Calculated properties

B1 RbF, (001) facet, slab thickness = 14.4 Å; PBEsol; surface energy: 0.24 J/m2
Ga, (0001) surface slab, ~12 Å thick, outermost Ga replaced by In; PBEsol (remark: doubtful); density of states within about 0.2 eV of the Fermi level: 0.562 states/eV per atom
ordered Sn0.3125Ge0.6875 (P3m1); PBEsol; lattice constant a: 4.203 Å; lattice constant c: 27.58 Å
In2Al2P3As (Amm2), neutral Al vacancy (next to 2 As and 2 P), 32-atom cell, from the pure elements; LDA (remark: doubtful: it includes the strain energy of another functional's geometry); formation energy: 4.57 eV
ordered Zr0.2Ti0.8N (I4/m), (001) facet, slab thickness = 4.3 Å; r2SCAN; work function: 2.41 eV
ordered Sb2S1.5Te1.25Se0.25 (Pm); r2SCAN+D3(BJ); mean distance from Se to its nearest neighbour: 2.593 Å; mean distance from Te to its nearest neighbour: 2.866 Å
w-BN (P6_3mc), (11-20) facet, slab thickness = 3.8 Å; PBEsol (remark: doubtful: it includes the strain energy of another functional's geometry); surface energy: 2.81 J/m2
orthorhombic PtSi (Pnma); AM05; density of states within about 0.4 eV of the Fermi level: 0.251 states/eV per atom
NbTiSi4 (F222); PET-MAD-S 1.6 (machine-learned potential); shear modulus (Hill average): 125.8 GPa; Young's modulus (Hill average): 293.8 GPa; Poisson's ratio (Hill average): 0.168; longitudinal speed of sound in a polycrystal: 7.994 km/s; transverse speed of sound in a polycrystal: 5.051 km/s; elastic Debye temperature: 683.2 K
TiNbAlC (P-6m2), Hg substituting for Al (next to 6 Al and 6 Ti), 1 in 8; PBEsol; lattice constant a: 3.057 Å; lattice constant c: 13.85 Å; mean distance from the doped site to its 12 nearest neighbours: 2.978 Å; change in volume per atom: 0.755 %
CdHfRe2Fe2 (Pm); r2SCAN; calculated band gap: 0.00 eV
Y2O3 (R-3c), (0001) surface, 7.6 Å film; optB86b-vdW; electron affinity: 1.83 eV [experimental value: Y2O3 (Ia-3): electron affinity 1.84 eV]
rutile-type IrO2, (100) facet, slab thickness = 4.5 Å; PBEsol; work function: 5.96 eV
Bi, (0001) film, about 8 Å thick, with Sb for the outermost Bi; HSE06 (remark: doubtful: the k-points may have missed a band edge, or a crossing of bands); work function: 4.99 eV
orthorhombic PdS2; rVV10; density of states within about 0.4 eV of the Fermi level: 0.196 states/eV per atom
W5Mo2 (C2/m); PBEsol; density of states within about 0.2 eV of the Fermi level: 0.502 states/eV per atom